Within optB88-vdW//r2SCAN+rVV10, the reaction Mo(NMe2)3* + H2 → MoH(NMe2)2* + HNMe2 (with further changes of bonds) on hydroxylated monoclinic ZrO2(-111), with 4.5 bridging OH per nm², carrying the product of O-H* + Mo(NMe2)4 → O-Mo(NMe2)3* + HNMe2 (1.33 nm² supercell) (remark: not checked against measurements; a structure isn't fully relaxed; other bonds change too; the precursor's own reaction is doubtful) is found to have a reaction energy for desorption of the gaseous product of 0.63 eV.
The reaction C5H4N* + H2 → pyridine + H* at a full inhibitor layer of pyridine (bound by pyridine → C5H4N* + ½ H2; 4.2 per nm²) on bare Pt(111) (1.67 nm² cell) was studied in RPBE//r2SCAN+rVV10 (remark: r2SCAN+rVV10 missed its lab check on layers' densities and losses), where its reaction energy for desorption of the gaseous product equals -0.63 eV.